First-principles data

## InAl3Sb4 in P-43m, at 2 GPa
PET-OMat-S (machine-learned potential) results
average lattice thermal conductivity at 300 K: 14.55 W/(m K)
mean phonon thermal conductivity κph at 300 K, excluding phonon-isotope scattering: 14.66 W/(m K)

## CoPt4 in I4/m, no. 87
MACE-MPA-0 (machine-learned potential) results
V/N: 14.9 Å^3/atom

## ordered In0.5Ga0.5P in Cmmm, no. 65, at 1.5 GPa
r2SCAN results
lowest optical-branch frequency at the BZ center (negative for an imaginary mode): 15.80 cm⁻¹
average high-frequency dielectric constant: 8.865
polarization-averaged long-wavelength refractive index: 2.977

## RuAgBi2O6 in R3
HSEsol results
net spin moment: 0.30 μB per atom